First-principles data

* Bi2Si3O9 in P63/m: DFT (r2SCAN) ε∞ (r2SCAN) 3.44
* MnGeP4O14 in P1, #1: r2SCAN+U compression modulus 88 GPa
* Al4Au4Ba (001) in I4/m, #87: DFT (r2SCAN) E_vac − EF 4.1 eV
* Na6OTe2 in P-3m1: DFT (r2SCAN) heat of formation -1.2 eV per atom